Simulation summary

## AlCrNbC [P6$_3$mc, #186]
DFT (r2SCAN) results
electric field gradient V$_{zz}$ at C: 0.42 ×10²¹ V/m²
asymmetry parameter η of the C EFG tensor: 0.21

## Ca3Ir2Ga4 [C2/m]
DFT (r2SCAN) results
DOS at E$_F$ with SOC: 0.41 per eV per atom

## Sr3In(BO3)3 [R-3]
DFT (r2SCAN) results
electric field gradient V$_{zz}$ at Sr: 4.24 ×10²¹ V/m²
asymmetry parameter η of the Sr EFG tensor: 0.90
absolute value of eQV_zz/h at the strontium nucleus: 31.3 MHz
highest pure quadrupole resonance frequency of strontium: 4.86 MHz
electric field gradient V$_{zz}$ at B: 2.72 ×10²¹ V/m²
asymmetry parameter η of the B EFG tensor: 0.19

## La2Rh4AlSi3 [P-4m2]
DFT (r2SCAN) results
La 5d PDOS at E$_F$ (states/eV/La atom): 0.93
La 4f PDOS at E$_F$ (states/eV/La atom): 0.10
Rh 4d PDOS at E$_F$ (states/eV/Rh atom): 0.52
Al 3p PDOS at E$_F$ (states/eV/Al atom): 0.65
Si 3p PDOS at E$_F$ (states/eV/Si atom): 0.53

## PaTlCs$_2$Br$_8$ [P2/m, #10]
r²SCAN+rVV10 results
electric field gradient V$_{zz}$ at Cs: -7.52 ×10²¹ V/m²
asymmetry parameter η of the Cs EFG tensor: 0.54
absolute value of eQV_zz/h at the cesium nucleus: 0.624 MHz
highest pure quadrupole resonance frequency of cesium: 0.130 MHz
electric field gradient V$_{zz}$ at Tl: -25.5 ×10²¹ V/m²
asymmetry parameter η of the Tl EFG tensor: 0.24

## Zn$_2$AuLa [F$\bar{4}$3m, #216]
DFT (r2SCAN) results
per-atom electron population of the occupied Zn(3d) states: 10
occupied Zn 3d band center relative to the Fermi level: -7.25 eV

## AuPtPd$_2$Sc$_4$ [R$\bar{3}$m, #166]
DFT (r2SCAN) results
Im ε$_{inter}$ at ħω = 3 eV: 4.3
Im ε$_{inter}$ at ħω = 5 eV: 13

## FeSr$_2$Ge$_2$O$_7$ [P2$_1$2$_1$2, #18]
r²SCAN+U results
V/N: 15.1 Å³ per atom